DFT results

MoO(C$_{2}$H$_{5}$)F$_{3}$ adsorbate on Mo(110); RPBE//rev-vdW-DF2 (remark: the same calculation in rev-vdW-DF2 missed its lab check; some starts fell apart, so it may be short-lived); ΔE$_{form}$, energy zero set by solid Mo and CH$_{4}$, HF, H$_{2}$O and H$_{2}$ gases: -1.04 eV
CH$_{2}$C(C)C(C)CH adsorbate on Ru(10-11); rev-vdW-DF2 (remark: this method missed its lab check); E$_{form}$ using CH$_{4}$ gas and H$_{2}$ gas as references: 5.43 eV
Cl on O's site in amorphous InGaZnO4 (cooled at 270 K/ps), at an O site originally bonded to Ga at 1.84 Å, Zn at 2.05 Å, In at 2.14 Å, Zn at 2.18 Å, Fermi level at the conduction band minimum, against ½Cl2 and ½O2; r²SCAN (remark: a learned potential made the glass; not checked against measurements; one site in one model; in a larger cell the conduction band may take its electrons); formation energy of the defect in the -1 charge state: 3.70 eV
adsorbed CCHCHCHCO on Rh(111) with preadsorbed O at 7.9 atoms/nm², surface cell area 1.01 nm²; rev-vdW-DF2 (remark: this method missed its lab check on clean surfaces; the layer rearranges into a higher form than its reference, and a lower one may exist; the search may have missed a lower arrangement of the layer); ΔE$_{f}$ (vs. CH$_{4}$(g), H$_{2}$O(g), H$_{2}$(g)): 6.96 eV; change in E$_{ads}$ with respect to the pristine surface (positive = less strongly bound): 1.95 eV
oxygen interstitial (O_i) in a-In-Ga-Zn-O with In:Ga:Zn = 1:3:6, site geometry at q = 0: peroxide, O(1)–Zn 1.96, 1.98 Å, O(2)–Zn 2.01, 2.07 Å, E$_{F}$ = E$_{C}$, ½O$_{2}$ reference; HSE (remark: a learned potential made the glass; not checked against measurements, and a related check on crystals missed; one site in one model); formation energy of the defect in the -2 charge state: -1.40 eV
CH3CHOH adsorbed on Ir(111); r2SCAN+rVV10//rev-vdW-DF2 (remark: the same calculation in rev-vdW-DF2 missed its lab check); ΔE$_{f}$ (vs. CH$_{4}$(g), H$_{2}$O(g), H$_{2}$(g)): 1.11 eV
W(CH3C(CH2)(CH3)N)((CH3)3CN)(N(CH3)2)2 adsorbed on Si-terminated tetragonal WSi2(112); r2SCAN+rVV10//rev-vdW-DF2 (remark: the same calculation in rev-vdW-DF2 missed its lab check); formation energy ΔE$_{f}$ with respect to solid tungsten and gaseous CH$_{4}$, NH$_{3}$ and H$_{2}$: 8.01 eV
one F atom replacing one O atom in amorphous In-Ga-Zn oxide (In:Ga:Zn atomic ratio 4:1:1), O site with Ga–O = 1.98 Å and In–O = 2.11, 2.23, 2.43 Å before defect formation, E$_{F}$ = E$_{CBM}$, chemical potentials from ½F$_{2}$ and ½O$_{2}$; HSE06 (relaxed in HSE06) (remark: a learned potential made the glass; not checked against measurements; one site in one model; includes a lasting rearrangement of the glass); formation energy of the defect in the -1 charge state: 0.45 eV
Ru(Me-amd)(CO)2 adsorbed on Ru/Si-terminated CsCl-type RuSi(110), Me-amd: N,N'-dimethylacetamidinate; r2SCAN+rVV10//rev-vdW-DF2 (remark: the same calculation in rev-vdW-DF2 missed its lab check); ΔE$_{form}$, energy zero set by solid Ru and CH$_{4}$, NH$_{3}$, H$_{2}$O and H$_{2}$ gases: 6.97 eV